{"formula": "amorphous Al2O3 with 7.2 OH per nm²", "case": "Cl atom (in Cl3Hf; bonded to Hf; Cl-Hf 2.36 Å) of the adsorbed product of the step O-H* + HfCl4 → O-HfCl3* + HCl, coverage 0.90 per nm²", "xc": "r2SCAN ΔSCF on r2SCAN+rVV10 geometries", "remark": "not checked against measurements; one small patch, and a learned potential made the glass; the surface is metastable, as it has a lower form; the product may have lower forms", "Cl 2p3/2 binding energy minus that of Cl bonded to Hf in gaseous HfCl₄ [eV]": -2.85, "initial-state contribution to the Cl 2p3/2 core-level shift relative to Cl bonded to Hf in gas-phase HfCl₄ [eV]": -1.99, "final-state contribution to the Cl 2p3/2 core-level shift relative to Cl bonded to Hf in gas-phase HfCl₄ [eV]": -0.86}
{"formula": "Ir(111) (clean surface)", "case": "Cl atom (bonded to Al, and to Ir of the surface; one of 2 alike) of intact adsorbed AlCl3, coverage 0.98 × 10¹⁴ cm⁻²", "xc": "RPBE ΔSCF on r2SCAN+rVV10 geometries", "remark": "not checked against measurements", "Cl 2p3/2 BE shift (after adding the work function of the surface without adsorbates, reference: Cl attached to Al in AlCl₃ vapor) [eV]": -2.50}
{"formula": "a-SiO₂ (4.1 OH/nm²)", "case": "Cl atom (bonded to Nb; Cl-Nb 2.33 Å; one of 4 alike) of intact adsorbed NbCl5, coverage 0.69 × 10¹⁴ cm⁻²", "xc": "PBEsol ΔSCF on r2SCAN+rVV10 geometries", "remark": "not checked against measurements; one small patch, and a learned potential made the glass; the surface is metastable, as it has a lower form", "Cl 2p3/2 core-level shift relative to Cl bonded to Nb in gas-phase NbCl₅ (heavy-atom neighbor at 2.32 Å) [eV]": -1.00}
{"formula": "aminated monoclinic HfO2(001), with 3.8 bridging NH2 and 3.8 bridging OH per nm²", "case": "Cl atom (in ClMoO2; bonded to Mo; accepting an H bond from N) of the adsorbed product of the step N-H* + MoO2Cl2 → N-MoO2Cl* + HCl, coverage 0.95 per nm²", "xc": "r2SCAN ΔSCF on r2SCAN+rVV10 geometries", "remark": "not checked against measurements; the surface is metastable, as it has a lower form; the product may have lower forms", "Cl 2p3/2 binding energy minus that of Cl bonded to Mo in gaseous MoO₂Cl₂ [eV]": -3.60, "initial-state contribution to the Cl 2p3/2 core-level shift relative to Cl bonded to Mo in gas-phase MoO₂Cl₂ [eV]": -2.25, "final-state contribution to the Cl 2p3/2 core-level shift relative to Cl bonded to Mo in gas-phase MoO₂Cl₂ [eV]": -1.35}
{"formula": "O(2×1)/Mo(110) with threefold-hollow adsorption at θ_O = 0.5", "case": "Cl atom (bonded to Mo, and to 2 Mo of the surface; one of 2 alike) of intact adsorbed MoCl5, coverage 0.89 × 10¹⁴ cm⁻²", "xc": "r2SCAN ΔSCF on r2SCAN+rVV10 geometries", "remark": "not checked against measurements; partly dissociated, with a bond stretched by over 18%; at best metastable, as a reacted form is lower", "Cl 2p3/2 BE shift (after adding the work function of the surface without adsorbates, reference: Cl attached to H in HCl vapor) [eV]": -3.28, "ΔBE_initial(Cl 2p3/2) vs. Cl bonded to H in HCl(g), with Φ of the adsorbate-free surface added [eV]": 0.93, "core-hole screening part of the Cl 2p3/2 CLS relative to Cl bonded to H in an isolated HCl molecule, with the pre-adsorption surface work function added to the binding energy [eV]": -4.21}
{"formula": "2×1-reconstructed Si(100) slab with both atoms of every dimer singly F-terminated", "case": "Cl atom (bonded to Mo; one of 2 alike) of intact adsorbed MoO2Cl2, coverage 0.85 × 10¹⁴ cm⁻²", "xc": "PBEsol ΔSCF on r2SCAN+rVV10 geometries", "remark": "not checked against measurements; a bond of the surface opens; less sure, as electrons probably drifted into a level that the hole pulls down", "Cl 2p3/2 binding energy minus that of Cl bonded to Mo in gaseous MoO₂Cl₂ [eV]": -1.80}
{"formula": "Ru(0001), with a quarter layer of O in hcp hollows (2×2)", "case": "Cl atom (bonded to Si, and to Ru of the surface) of intact adsorbed Si(nPr)Cl3, coverage 0.99 per nm²", "xc": "RPBE ΔSCF on r2SCAN+rVV10 geometries", "remark": "not checked against measurements; at best metastable, as a reacted form is lower", "core-level Cl 2p3/2 binding-energy shift (relative to Cl bonded to Si in gaseous Si(nPr)Cl3, after adding the adsorbate-free surface's work function) [eV]": -1.07}